Q: What does r²SCAN give for Ir3Zn in Pm-3m?
A: The density is 18.90 g/cm³, the cohesive energy is 5.66 eV/atom and the states at Fermi level is 0.955 per eV per atom.

Q: What does HSE06 give for lithium fluorosilicate in P42/mnm?
A: The computed band gap is 10.82 eV.

Q: What does a fit to the RPA's screening (on r2SCAN's bands) give for SrS2 in I4/mcm?
A: The inverse range of the screening is 1.30 Å⁻¹.

Task: estimate the r²SCAN result for TaCoNi2 in Ama2.
Answer: volume 11.9 Å³ per atom

Q: What does r²SCAN give for Pd4Zn in I4/m?
A: The formation energy is -0.29 eV per atom.

Q: What does Quantum ESPRESSO (PBE, charged gate) give for H|Ge1Si1|H at +1% strain with 8.4×10¹² holes per cm²?
A: The Stark shift of the gap is 21 meV, the gate voltage is -0.698 V and the capacitance-equivalent thickness is 1.72 nm.

Task: estimate the r2SCAN+rVV10 result for the LiCu(210) surface in Pm-3m.
Answer: surface energy 1.03 J/m²

Q: What does VASP (RPBE) give for Os(0001), 400 °C, 100 Pa?
A: The lowest exchange energy with the second layer is 0.00 eV, the barrier of O + H is 1.48 eV, the barrier of OH + H is 0.95 eV and the log10 of the cleaning time in seconds is 1.07.

Q: What does Quantum ESPRESSO (PBE, equivalent core) give for the +1.5%-strained NC–Si(NH)–Si–H dimer configuration?
A: The N 1s shift is -1.49 eV, the Si 2p shift of the left atom is 0.71 eV and the Si 2p shift of the right atom is -0.05 eV.

Q: What does r2SCAN+rVV10 give for Hf3Rh4Cd2 in I4/mmm?
A: The volume is 17.2 Å³ per atom.

Task: estimate the r2SCAN+rVV10 result for TlNbO4 in P2/c.
Answer: magnetic moment 0.00 μB per atom

Task: estimate the r2SCAN+rVV10 result for BaTh4IrPt4 in Cmcm.
Answer: density 13.55 g/cm³, energy above competing phases 8 meV/atom, cohesive energy 7.12 eV/atom and states at Fermi level 0.63 per eV per atom

Task: estimate the VASP (PBE) result for the cation-first In4P3As-on-GaIn3As3Sb heterojunction at a strain of −1.2% (remark: positive if it keeps its carrier in the second material).
Answer: valence band offset 0.420 eV and conduction band offset 0.336 eV

Q: What does r²SCAN give for Rb2Zr11NbTe8 in Cmmm?
A: The formation energy is -0.86 eV per atom.

Task: estimate the r2SCAN with spin-orbit coupling result for Ba2ZnUO6 in Fm-3m.
Answer: spin splitting at the valence edge in r2SCAN 0.000 meV, Rashba coefficient of the valence edge in r2SCAN 0.00 eV Å, spin splitting at the conduction edge in r2SCAN 0.000 meV, Rashba coefficient of the conduction edge in r2SCAN 0.00 eV Å and valley splitting of the valence edge in r2SCAN 0.000 meV

Task: estimate the r²SCAN result for the niobium monophosphide(103) surface in I41md.
Answer: surface energy 2.30 J/m²

Q: What does r²SCAN give for MgZn2N2 in Pmna?
A: The volume is 11.7 Å³ per atom.

Q: What does r²SCAN give for ThUNi2Sn2 in P-4m2?
A: The largest atomic moment is 1.94 μB, the magnetisation is 0.00 T and the lead of parallel spins over the best other order is -5 meV per magnetic atom.

Q: What does r²SCAN give for Pb2CdF6 in P21/c?
A: The formation energy is -2.51 eV per atom.

Task: estimate the r²SCAN result for CsZnInF6 in Imma.
Answer: volume 17.2 Å³ per atom

Task: estimate the r2SCAN+rVV10 result for the caesium nitrite(110) surface in Imm2.
Answer: surface energy 0.08 J/m²

Task: estimate the LDA result for an oxygen interstitial (O_i) in Rb6Na2Nb2O9 in P-1.
Answer: binding energy of one added O atom 1.41 eV, volume that one added O atom takes up -6.4 Å³ and change of the cell's net moment with one O atom added 0.00 μB

Task: estimate the r²SCAN result for Pb4PtTi3O12 in R3c.
Answer: volume 12.5 Å³ per atom

Task: estimate the r²SCAN result for the (110) surface of RhPtGe in Pnma.
Answer: work function 4.77 eV